a-InGaZnO (In:Ga:Zn = 2:3:1), O atom (neighbours Zn at 1.98 Å (which has 5 O), In at 2.14 Å (6 O), In at 2.22 Å (4 O), In at 2.35 Å (6 O); 3.53 Å from the defect) at an O vacancy (charge 0; the missing O was bonded to 1 In, 1 Ga and 1 Zn; nearest metals In at 1.8 Å, Ga at 2.0 Å, Zn at 2.2 Å, In at 3.3 Å and In at 3.5 Å), 1 eV broadening, energy scale calibrated to ZnO's measured peak
functional: r²SCAN with half a core hole
remark: such values missed their lab check; a learned potential made the glass; includes a lasting rearrangement of the glass
leading-edge position of the O K-edge XAS at σ_abs = 0.25 Mb: 531.37 eV
O K-edge absorption centroid position in the 528–548 eV window: 538.37 eV
energy of the 1st of 3 peaks in the oxygen K-edge X-ray absorption spectrum: 534.4 eV
position of the 2nd of 3 oxygen K-edge absorption peaks: 538.7 eV
energy of the 3rd of 3 absorption maxima at the oxygen K edge: 544.7 eV

In-Zn-O in the amorphous phase (In:Zn at. ratio 2:1), O atom (neighbours In at 2.12 Å (which has 5 O), In at 2.18 Å (6 O), In at 2.22 Å (5 O), In at 2.23 Å (6 O); 2.38 Å from the defect) at an O vacancy (charge +2; the missing O was bonded to 3 In and 1 Zn; nearest metals Zn at 1.9 Å, In at 2.1 Å, In at 2.4 Å, In at 2.9 Å and In at 3.3 Å), 1 eV broadening, energy scale calibrated to ZnO's measured peak
functional: LAK with a full core hole on r²SCAN geometries
remark: such values missed their lab check; a learned potential made the glass; includes a lasting rearrangement of the glass
leading-edge position of the O K-edge XAS at σ_abs = 0.25 Mb: 531.48 eV
O K-edge absorption centroid position in the 528–548 eV window: 538.21 eV
energy of the 1st of 3 peaks in the oxygen K-edge X-ray absorption spectrum: 533.4 eV
position of the 2nd of 3 oxygen K-edge absorption peaks: 535.7 eV
energy of the 3rd of 3 absorption maxima at the oxygen K edge: 538.2 eV

a-InGaZnO (In:Ga:Zn = 2:1:1), O atom (neighbours Zn at 1.96 Å (which has 4 O), In at 2.12 Å (6 O), In at 2.22 Å (6 O), In at 2.32 Å (5 O); 2.15 Å from the defect) at an O vacancy (charge 0; the missing O was bonded to 3 In and 1 Zn; nearest metals In at 1.8 Å, Zn at 2.1 Å, In at 2.3 Å, In at 2.3 Å and Ga at 3.3 Å), 1 eV broadening, energy scale calibrated to ZnO's measured peak
functional: LAK with a full core hole on r²SCAN geometries
remark: such values missed their lab check; a learned potential made the glass
leading-edge position of the O K-edge XAS at σ_abs = 0.25 Mb: 531.02 eV
O K-edge absorption centroid position in the 528–548 eV window: 538.62 eV
energy of the 1st of 3 peaks in the oxygen K-edge X-ray absorption spectrum: 532.7 eV
position of the 2nd of 3 oxygen K-edge absorption peaks: 541.1 eV
energy of the 3rd of 3 absorption maxima at the oxygen K edge: 546.7 eV

amorphous Ga-Zn oxide (Ga:Zn = 1:5), O atom (of a hydroxyl; neighbours Zn at 2.01 Å (which has 4 O), Zn at 2.06 Å (4 O), Zn at 2.10 Å (4 O); H at 0.968 Å; 0.97 Å from the defect) at interstitial H (charge +1; as a hydroxyl; nearest metals Zn at 2.6 Å, Zn at 2.6 Å, Zn at 2.7 Å, Zn at 3.1 Å and Ga at 3.4 Å), 1 eV broadening, energy scale calibrated to ZnO's measured peak
functional: r²SCAN with half a core hole
remark: such values missed their lab check; a learned potential made the glass; includes a lasting rearrangement of the glass
leading-edge position of the O K-edge XAS at σ_abs = 0.25 Mb: 533.87 eV
O K-edge absorption centroid position in the 528–548 eV window: 540.35 eV
energy of the 1st of 3 peaks in the oxygen K-edge X-ray absorption spectrum: 536.4 eV
position of the 2nd of 3 oxygen K-edge absorption peaks: 539.8 eV
energy of the 3rd of 3 absorption maxima at the oxygen K edge: 544.2 eV

In-Ga-O in the amorphous phase (In:Ga at. ratio 1:2), O atom (neighbours Ga at 1.88 Å (which has 4 O), Ga at 1.93 Å (4 O), In at 2.12 Å (6 O); 2.1 Å from the defect) at an O vacancy (charge +2; the missing O was bonded to 3 In and 1 Ga; nearest metals Ga at 2.3 Å, In at 2.3 Å, In at 2.4 Å, In at 2.7 Å and Ga at 2.9 Å), 1 eV broadening, energy scale calibrated to ZnO's measured peak
functional: r²SCAN with a full core hole
remark: such values missed their lab check; a learned potential made the glass
leading-edge position of the O K-edge XAS at σ_abs = 0.25 Mb: 532.55 eV
O K-edge absorption centroid position in the 528–548 eV window: 538.58 eV
energy of the 1st of 2 peaks in the oxygen K-edge X-ray absorption spectrum: 534.3 eV
position of the 2nd of 2 oxygen K-edge absorption peaks: 538.0 eV

a-InGaZnO (In:Ga:Zn = 1:1:2), mean spectrum of 8 random O atoms, defect-free, quenched sample 5, 1 eV broadening, energy scale calibrated to ZnO's measured peak
functional: r²SCAN with a full core hole
remark: such values missed their lab check; a learned potential made the glass
leading-edge position of the O K-edge XAS at σ_abs = 0.25 Mb: 532.28 eV
O K-edge absorption centroid position in the 528–548 eV window: 538.50 eV
energy position E_max of the only O K-edge XAS maximum: 534.8 eV

In-Zn-O in the amorphous phase (In:Zn at. ratio 1:5), O atom (neighbours Zn at 1.89 Å (which has 3 O), Zn at 1.94 Å (3 O), Zn at 1.99 Å (4 O), In at 2.23 Å (6 O); 3.45 Å from the defect) at an O vacancy (charge +2; the missing O was bonded to 4 Zn; nearest metals Zn at 2.1 Å, Zn at 2.5 Å, Zn at 2.6 Å, Zn at 2.7 Å and Zn at 3.7 Å), 1 eV broadening, energy scale calibrated to ZnO's measured peak
functional: LAK with a full core hole on r²SCAN geometries
remark: such values missed their lab check; a learned potential made the glass; includes a lasting rearrangement of the glass
leading-edge position of the O K-edge XAS at σ_abs = 0.25 Mb: 531.86 eV
O K-edge absorption centroid position in the 528–548 eV window: 538.63 eV
energy of the 1st of 3 peaks in the oxygen K-edge X-ray absorption spectrum: 534.6 eV
position of the 2nd of 3 oxygen K-edge absorption peaks: 536.4 eV
energy of the 3rd of 3 absorption maxima at the oxygen K edge: 540.5 eV

In-Zn-O in the amorphous phase (In:Zn at. ratio 5:1), O atom (neighbours In at 2.08 Å (which has 5 O), Zn at 2.11 Å (4 O), In at 2.20 Å (5 O), In at 2.36 Å (6 O); 2.85 Å from the defect) at an O vacancy (charge 0; the missing O was bonded to 2 In and 1 Zn; nearest metals Zn at 1.7 Å, In at 2.1 Å, In at 2.5 Å, Zn at 2.7 Å and In at 3.0 Å), 1 eV broadening, energy scale calibrated to ZnO's measured peak
functional: r²SCAN with a full core hole
remark: such values missed their lab check; a learned potential made the glass; it may ionize in a larger cell
leading-edge position of the O K-edge XAS at σ_abs = 0.25 Mb: 531.49 eV
O K-edge absorption centroid position in the 528–548 eV window: 538.12 eV
energy of the 1st of 3 peaks in the oxygen K-edge X-ray absorption spectrum: 533.5 eV
position of the 2nd of 3 oxygen K-edge absorption peaks: 538.4 eV
energy of the 3rd of 3 absorption maxima at the oxygen K edge: 544.7 eV

a-InGaZnO (In:Ga:Zn = 1:4:1), O atom (of a hydroxyl; neighbours Ga at 1.84 Å (which has 5 O), Zn at 1.93 Å (4 O); H at 0.993 Å; 0.99 Å from the defect) at interstitial H (charge +1; as a hydroxyl; nearest metals Zn at 2.5 Å, Ga at 2.5 Å, Ga at 2.6 Å, Zn at 2.6 Å and Ga at 2.7 Å), 1 eV broadening, energy scale calibrated to ZnO's measured peak
functional: LAK with a full core hole on r²SCAN geometries
remark: such values missed their lab check; a learned potential made the glass
leading-edge position of the O K-edge XAS at σ_abs = 0.25 Mb: 534.06 eV
O K-edge absorption centroid position in the 528–548 eV window: 539.96 eV
energy position E_max of the only O K-edge XAS maximum: 539.1 eV

Ga-Zn-O in the amorphous phase (Ga:Zn at. ratio 5:1), O atom (neighbours Ga at 1.87 Å (which has 5 O), Zn at 1.90 Å (3 O), Ga at 1.92 Å (6 O)), defect-free, quenched sample 4, 1 eV broadening, energy scale calibrated to ZnO's measured peak
functional: r²SCAN with a full core hole
remark: such values missed their lab check; a learned potential made the glass
leading-edge position of the O K-edge XAS at σ_abs = 0.25 Mb: 532.66 eV
O K-edge absorption centroid position in the 528–548 eV window: 539.01 eV
energy of the 1st of 3 peaks in the oxygen K-edge X-ray absorption spectrum: 535.0 eV
position of the 2nd of 3 oxygen K-edge absorption peaks: 538.2 eV
energy of the 3rd of 3 absorption maxima at the oxygen K edge: 540.4 eV

In-Zn-O in the amorphous phase (In:Zn at. ratio 1:2), O atom (neighbours Zn at 1.97 Å (which has 4 O), In at 2.09 Å (5 O), In at 2.17 Å (6 O), In at 2.28 Å (5 O)), defect-free, quenched sample 6, 1 eV broadening, energy scale calibrated to ZnO's measured peak
functional: r²SCAN with half a core hole
remark: such values missed their lab check; a learned potential made the glass
leading-edge position of the O K-edge XAS at σ_abs = 0.25 Mb: 531.39 eV
O K-edge absorption centroid position in the 528–548 eV window: 538.71 eV
energy of the 1st of 2 peaks in the oxygen K-edge X-ray absorption spectrum: 533.2 eV
position of the 2nd of 2 oxygen K-edge absorption peaks: 537.8 eV

amorphous In2O3, O atom (neighbours In at 2.01 Å (which has 6 O), In at 2.10 Å (5 O), In at 2.14 Å (6 O)), defect-free, quenched sample 5, 1 eV broadening, energy scale calibrated to ZnO's measured peak
functional: r²SCAN with half a core hole
remark: such values missed their lab check; a learned potential made the glass
leading-edge position of the O K-edge XAS at σ_abs = 0.25 Mb: 531.37 eV
O K-edge absorption centroid position in the 528–548 eV window: 538.34 eV
energy of the 1st of 2 peaks in the oxygen K-edge X-ray absorption spectrum: 533.6 eV
position of the 2nd of 2 oxygen K-edge absorption peaks: 536.1 eV